Simulation summary

r2SCAN meta-GGA predicts that TcIn3Na3O8 [No. 166] has an electron mass m* in the basal (ab) plane of 0.45 m₀ and an electron effective mass me* along the c direction of 0.79 m₀. r2SCAN+rVV10 gives SiNCl [No. 29] an electron effective mass me* along the c direction of 0.54 m₀, a b-axis electron effective mass of 0.80 m₀ and an electron effective mass along a of 1.4 m₀.